Computed values

With DFT-r2SCAN, we obtain for an O atom (bonded to 1 Ga and 2 Zn; 3.12 Å from the defect) at interstitial H (charge -1; as H on metal; nearest metals Ga at 1.8 Å, Zn at 1.8 Å, Zn at 2.0 Å, Ga at 2.7 Å and In at 3.5 Å) in amorphous InGaZnO₄ quenched at 270 K/ps (remark: such values missed their lab check; a learned potential made the glass; usually not the lowest form at this charge) a C_Q(¹⁷O) of 5.41 MHz and an EFG asymmetry parameter η of 0.46.